Compound; Symmetry; Functional; Splitting of the top two valence bands [eV]
Cs2ThBr2Cl4; C2/m; r²SCAN+rVV10; 0.00
Rb2SiSe2S; C2/m; r²SCAN+rVV10; 0.00
Ag2PdCl2F2; Cmce; r2SCAN; 0.35
Rb3VO3Se; P21/m; r2SCAN; 0.00
NaSr3Sb2H; Immm; r²SCAN+rVV10; 0.22
RbBaCl3; R3c; r²SCAN+rVV10; 0.00
Ba2Sb2Se5; P21; r²SCAN+rVV10; 0.13
Na2RuH6; Cmcm; r2SCAN; 0.85
CsKWS4; P21/m; r²SCAN+rVV10; 0.00
C6Br2F4; P21/c; r²SCAN+rVV10; 0.00
RhSbS3; Pnma; r2SCAN; 0.24
PbTbCuSe3; Pnma; r2SCAN; 0.00